Calculated properties

When Cd substituting for Ga (next to 6 Ga, 1 Pd and 7 Ru) in Ru5PdGa6 in C2/m (1 in 12) is calculated with r2SCAN meta-GGA, the electronic DOS in a window of about ±0.4 eV centered on the Fermi energy is 0.669 states/eV per atom.

When Nb₃Ta₅N₆ in C2/m is calculated with DFT (PBEsol), the volume per atom is 11.6 Å3/atom.

We ran DFT (PBEsol) on the AuNiPd₂ (112̄0) surface in R3̄m (6.9 Å film) and found that its theoretical band gap is 0.00 eV.

When Ga₂Ag₇Au₂ in C2/m is calculated with vdW-DF-C09 (remark: doubtful: it includes the strain energy of another functional's geometry), the E_f is -0.02 eV atom⁻¹.